Computed values

Ag in bcc Mo (at the Σ13 (510)[001] STGB), with 1.32 solute atoms per square nanometre / RPBE (remark: the same calculation in r2SCAN missed its lab check) / solute segregation energy from its most stable site in bulk Mo to the most favourable segregation site (negative for exothermic segregation) -1.18 eV
Sn diffusion along the coincidence interface of Mo(001) with TiN(001), 8:9 lattice match, 45° rotation, strains of -0.7% and -0.7% in TiN / RPBE (remark: the same calculation in r2SCAN missed its lab check; an idealized interface) / segregation energy relative to the most stable site in bulk Mo (negative = favourable) -1.21 eV